Calculations on interstitial C near the interfaces of SiO₂ on 4H-SiC(0001) and (000-1) (0.5 Å deep in the 4H-SiC from interface 1, Si face (0001) in contact with SiO₂, bonds to 2 C + 1 Si in charge state +2, to 1 C + 3 Si in charge state -2) with TASK (remark: one site in one model; the same calculation in HSE06 missed its lab check) yield an ε(+2/+1) − E_VBM, 4H-SiC of 0.59 eV and an ε(+1/0) − E_VBM, 4H-SiC of 0.75 eV.